Zr4S2Te5Se in P1 / rVV10 (remark: doubtful: it relaxed to a cell whose proportions differ from the given one's by over 8%) / volume 29.2 Å³ per atom